{"compound": "zinc-blende HgSe", "space_group": "F-43m", "method": "OFR2", "ω_TO(Γ) [1/cm]": 121, "experiment": "zone-centre TO phonon 130 cm⁻¹"}
{"compound": "zinc blende HgTe", "method": "DFT-HSE06", "ω_TO(Γ) [1/cm]": 104, "experiment": "zone-centre TO phonon 116 cm⁻¹"}
{"compound": "wurtzite ZnO", "space_group": "P63mc", "method": "r2SCAN+D3", "remark": "the highest polar mode's", "ω_TO(Γ) [1/cm]": 406, "experiment": "zone-centre TO phonon 410 cm⁻¹ (wurtzite, 298 K, E1, Raman spectroscopy)"}
{"compound": "cubic AlSb", "method": "optB86b-vdW", "ω_TO(Γ) [1/cm]": 308, "experiment": "zone-centre TO phonon 39.5 meV (single crystal, 300 K, p-type, infrared reflectivity)"}
{"compound": "KF", "space_group": "Fm-3m", "method": "vdW-DF-cx", "ω_TO(Γ) [1/cm]": 180, "experiment": "zone-centre TO phonon 191 cm⁻¹ (300 K, absorption spectra)"}
{"compound": "chalcopyrite AgGaS2", "space_group": "I-42d", "method": "DFT-r2SCAN", "remark": "the highest polar mode's", "ω_TO(Γ) [1/cm]": 359}
{"compound": "ilmenite NiTiO3", "space_group": "R-3", "method": "r2SCAN+U", "remark": "the highest polar mode's", "ω_TO(Γ) [1/cm]": 684}
{"compound": "wurtzite BeO", "space_group": "P63mc", "method": "PBE0", "remark": "the highest polar mode's", "ω_TO(Γ) [1/cm]": 741, "experiment": "zone-centre TO phonon 725 cm⁻¹ (wurtzite, single crystal, E1)"}
{"compound": "cubic BaZrO3", "method": "revPBE", "remark": "the highest polar mode's", "ω_TO(Γ) [1/cm]": 453}
{"compound": "perovskite KCoF3", "method": "BEEF-vdW", "remark": "the highest polar mode's", "ω_TO(Γ) [1/cm]": 355}
{"compound": "rutile MgF2", "method": "r2SCAN+rVV10", "remark": "the highest polar mode's", "ω_TO(Γ) [1/cm]": 471}
{"compound": "cubic perovskite KTaO3", "method": "r2SCAN+D3", "remark": "the highest polar mode's", "ω_TO(Γ) [1/cm]": 194}
{"compound": "tetragonal Na3PS4", "space_group": "P-421c", "method": "DFT (LDA)", "remark": "the highest polar mode's", "ω_TO(Γ) [1/cm]": 556}
{"compound": "zinc-blende InP", "space_group": "F-43m", "method": "vdW-DF3-opt2", "ω_TO(Γ) [1/cm]": 291, "experiment": "zone-centre TO phonon 9.11 THz (cubic)"}
{"compound": "WOCl4", "space_group": "I4", "method": "r2SCANh", "remark": "the highest polar mode's", "ω_TO(Γ) [1/cm]": 866}
{"compound": "SbSeI", "space_group": "Pnma", "method": "DFT-PBE", "remark": "the highest polar mode's", "ω_TO(Γ) [1/cm]": 211}